Computed values

| crystal | symmetry | system | theory | remark | result |
|---|---|---|---|---|---|
| SiO2 on Si0.5Ge0.5(001) strained to Si | - | Si atom (bonded to 1 O at 1.66 Å, 2 Si at 2.36 to 2.61 Å and 1 Ge at 2.40 Å; 1.4 Å from the defect's centre; 0.8 Å into the Si0.5Ge0.5 from the interface) at an O vacancy (charge 0; 0.4 Å into the Si0.5Ge0.5 from the interface) in a stack | PBEsol ΔSCF on HSE06 geometries | atoms' shifts narrowly missed their lab check; one small model of the interface; the alloy is an ordered stand-in; the frozen core made Si's shifts 12% too large in test molecules | core-level Si 2p binding-energy shift (relative to the mean line inside the Si0.5Ge0.5 without the defect) 1.02 eV; initial-state part of the Si 2p shift (relative to the mean line inside the Si0.5Ge0.5 without the defect) 0.82 eV; final-state (screening) part of the Si 2p shift (relative to the mean line inside the Si0.5Ge0.5 without the defect) 0.20 eV |
| gaseous CoCp(CO)(NCMe) | - | name: (acetonitrile)(carbonyl)(cyclopentadienyl)cobalt | binary-encounter-Bethe (BEB) theory on G0W0 levels//ωB97X-D3(BJ) | not checked against measurements; a ground state's spin is unsure | electron-impact ionization rate coefficient (Maxwellian electrons, kT = 2 eV) 1.9e-15 m³/s; electron-impact ionization rate coefficient (Maxwellian electrons, kT = 3 eV) 9.2e-15 m³/s; electron-impact ionization rate coefficient (Maxwellian electrons, kT = 5 eV) 4.3e-14 m³/s; electron-impact ionization rate coefficient (Maxwellian electrons, kT = 10 eV) 1.9e-13 m³/s |
| cleavage of the Si–N bond of the silicon nitride cluster model Si(OH)3-NHSi(NH2)3 by H3PO4 in aqueous solution | - | 3 extra explicit H2O, [etchant] = 1 M, associative pathway | ωB97M-V/C-PCM//B3LYP-D4 | this method missed its lab check; the change with temperature is unreliable; ωB97M-V's Si-N barriers are far below those from measured etch rates | log10 of the Eyring rate per bond in s⁻¹ (80 °C, 1 mol/L of etchant) 5.3; log10 of the Eyring rate per bond in s⁻¹ (160 °C, 1 mol/L of etchant) 5.6 |
| bare (110)-oriented surface of rutile-structured TiO2 | - | surface O atom (bonded to 2 Ti, and to Zn of the adsorbate; level with the adsorbate-free surface's top heavy atom; one of 2 alike) beside the adsorbed product of the step ZnEt2 → ZnEt* + Et*, θ = 0.87 nm⁻² | PBEsol ΔSCF on r2SCAN+rVV10 geometries | its lab check passed, but had no case like this; the product may have lower forms | core-level O 1s binding energy (from the vacuum level of the adsorbate-free surface, calibrated to one measured line) 535.69 eV; core-level O 1s binding-energy shift (relative to the substrate's own line) -0.42 eV |
| β-Mo2N (001), clean surface | - | etch step *NH + HF(g) → F (on 1 Mo) + *NH-H (HF splitting its H-F bond; once the site has reacted with 1 HF), A = 1.44 nm² per surface cell | rev-vdW-DF2//r2SCAN+rVV10 | not checked against measurements; its electronic state is in doubt; r2SCAN+rVV10's magnetism here may be an artefact; the surface is metastable, as it has a lower form | adsorption energy before reaction (negative if bound) -0.79 eV; reaction energy (from the separated reactants to the product) -1.33 eV |
| adsorbate-free Si(001)-(2×1) strained biaxially by −3.0% in the surface plane | - | reaction Sb (second layer) + Si (top layer) → Sb (top layer) + Si (second layer) (direct exchange between the top two layers; the two bonded atoms swap places directly, with no adatom or vacancy to help), lateral cell area of 2.22 nm² | RPBE//r2SCAN+rVV10 | not checked against measurements; may be too high, as neighbouring dimers tilt alike at a saddle | activation barrier (largest rise from a minimum to a saddle) 0.43 eV |
| the gas-phase dissociative ionization e⁻ + Mo(allyl)(CO)2 → Mo(allyl)(CO)⁺ + CO + 2 e⁻ | - | - | CCSD(T)//ωB97X-D3(BJ) | not checked against measurements; some of this molecule's thresholds have a large triples correction; a ground state's spin is unsure | thermochemical threshold energy at 0 K 8.26 eV |
| AlN | P63mc | cleavage through a sheet of Zn on Al sites in the (10-10) plane, wurtzite structure, 1.62 Zn per nm² or 1 per 4 primitive cells of the plane, neutral cell, cut between atomic planes 1.79 Å apart, with Al and N outermost on both sides | DFT (r2SCAN) | - | largest atomic magnetic moment (at a rigid opening of 0.25 Å) 0.39 μB; largest atomic magnetic moment (at a rigid opening of 0.45 Å) 0.40 μB; largest atomic magnetic moment (at a rigid opening of 0.65 Å) 0.42 μB; largest atomic magnetic moment (at a rigid opening of 0.9 Å) 0.43 μB; largest atomic magnetic moment (at a rigid opening of 1.4 Å) 0.49 μB; largest atomic magnetic moment (at a rigid opening of 2.2 Å) 0.53 μB |
| Ta3N5 with an amorphous structure | - | reaction Ta-N + HBr → Ta-Br + H-N of one molecule with one Ta-N bond, in the product formed at one 2.06 Å bond chosen for its low-lying saddle point, between the attacked Ta (bonded to 6 N) and the leaving N (bonded to 3 Ta, at 103° and 119° to the bond) | r2SCAN+rVV10 | a learned potential made the glass; other bonds change too; the molecule falls apart with no barrier; the attacked bond doesn't fully break | Bader charge of the attacked Ta 2.58 e; Bader charge of the leaving N -1.46 e; Bader charge of the molecule's Br -0.58 e; Bader charge of the transferred H 0.41 e |
| short-circuited Rh(111)/Hf0.5Zr0.5O2(111)/Rh(111) capacitor with the film in the ferroelectric Pca2_1 phase | - | 6 cation planes thick, ordered alloy, fcc Rh strained to fit the film, abrupt single-domain model, polarization counted from cubic fluorite, with 1/2 O removed for each outermost cation at its top interface, polarized away from the top interface | PBEsol with a finer k-mesh on r2SCAN+rVV10 geometries | not checked against measurements; includes any change in the interface's reconstruction | energy change from the stoichiometric interface (relative to O2 at 0 K, uncorrected) 3.09 eV per O removed |
| single interstitial Mo atom in a-Ge2As3Se5 | - | charge: 0, configurational average over supercells | PBEsol on r2SCAN geometries | not checked against measurements; a learned potential made the glass; charge or spin leaves the guest in some cells; an electronic state is unsure; the guest binds to a flaw of the glass in some cells; a lower path may be missing; a saddle is unconfirmed | barrier to migrate 10 Å from its lowest site 2.17 eV |
| 4H-SiC | - | vanadium at the Si position next to the C self-interstitial, 4H polytype, charge 0, spin 1/2, on the quasi-cubic site of Si, about Cs symmetry, nucleus: C with 1 C at 1.34 Å, 1 Si at 1.75 Å and 1 V at 1.87 Å, part of the defect, 1.87 Å from the atom with the most spin | r2SCAN on HSE06 geometries | - | net spin on the atom (in its Voronoi cell) 0.181 electrons |